Computed values

crystal	case	theory	remark	result
zircon-type HfSiO<sub>4</sub>	oxygen divacancy (V<sub>O</sub>–V<sub>O</sub>), charge -3, spin 1/2, about C1 symmetry, nucleus: O with 1 Si at 1.71 Å and 2 Hf at 2.08 to 2.17 Å, 3.76 Å from the atom with the most spin	DD-PBE0 on HSE06 geometries	the sign means little, as η is near 1	quadrupole coupling eQVzz/h of ¹⁷O 2.57 MHz
gas-phase dissociative ionization e⁻ + ZnCpEt → ZnEt + Cp⁺ + 2 e⁻	-	B2GP-PLYP-D3(BJ)//ωB97X-D3(BJ)	not checked against measurements	thermochemical threshold energy at 0 K 11.24 eV